crystal & symmetry & theory & net magnetic moment [μB/atom] \\
\hline
CeWO$_4$Cl & Pc, no. 7 & r²SCAN+U & 0.07 \\